{"compound": "Y3Mg2RhIr2In", "space_group": "Amm2, No. 38", "method": "r2SCAN meta-GGA", "remark": "metallic, and in good metals electrons carry most of the heat", "B/G ratio": 2.94, "longitudinal wave velocity [km s⁻¹]": 4.23, "transverse elastic wave velocity vt [km s⁻¹]": 2.05, "mean sound speed [km s⁻¹]": 2.30, "θ_Debye [K]": 249, "minimum lattice thermal conductivity [W/mK]": 0.61}
{"compound": "Rb2NpSe3", "space_group": "C2/m, No. 12", "method": "r2SCAN+rVV10", "B/G ratio": 1.85, "longitudinal wave velocity [km s⁻¹]": 3.19, "transverse elastic wave velocity vt [km s⁻¹]": 1.78, "mean sound speed [km s⁻¹]": 1.99, "θ_Debye [K]": 184, "minimum lattice thermal conductivity [W/mK]": 0.37}